Simulation summary

tetragonal ordered Ta0.6Nb0.4 (I4/mmm, tetragonal)
functional: DFT-PBEsol
bulk modulus: 197 GPa

rhombohedral ordered MgAl0.5Ga1.5O4 (R-3m, rhombohedral)
functional: DFT-PBEsol
bulk modulus: 179 GPa

tetragonal AgHg2AlTe4 (I-42m, tetragonal)
functional: PET-OMat-S+D3(BJ) (machine-learned potential)
bulk modulus: 43 GPa

monoclinic Ga2AlAsSe3 (Cm, monoclinic)
functional: PBE0-1/3
bulk modulus: 44 GPa

tetragonal SrFeCoSi2 (I-4m2, tetragonal)
functional: DFT-PBEsol
bulk modulus: 87 GPa

trigonal YInN2 (P3m1, trigonal)
functional: PET-OMat-S (machine-learned potential)
bulk modulus: 107 GPa

tetragonal LaZnGa2Al4 (P4/mmm, tetragonal)
functional: PET-MAD-S 1.6 (machine-learned potential)
bulk modulus: 80 GPa

cubic SrCaZnGa (F-43m, cubic)
functional: DFT-PBEsol
bulk modulus: 36 GPa

orthorhombic RuIrGe2 (Pmc21, orthorhombic)
functional: DFT-PBEsol
bulk modulus: 213 GPa

Rh2PdSn (I4/mmm)
functional: DFT-PBEsol
bulk modulus: 213 GPa

trigonal ordered Ga0.75Al0.25As0.5Sb0.5 (P3m1, trigonal)
functional: DFT (LDA)
bulk modulus: 63 GPa

tetragonal CsRbTe (P42/mmc, tetragonal)
functional: PET-OMAD-S (machine-learned potential)
bulk modulus: 12 GPa

trigonal AlBiCl6 (P312, trigonal)
functional: rVV10
bulk modulus: 15 GPa

triclinic Sc2InAuO6 (P-1, triclinic)
functional: DFT-PBEsol
bulk modulus: 172 GPa

monoclinic MgBe2S3 (Cc, monoclinic)
functional: DFT-PBEsol
bulk modulus: 81 GPa

tetragonal Sm2ZnGa (P4/mmm, tetragonal)
functional: DFT-PBEsol
bulk modulus: 46 GPa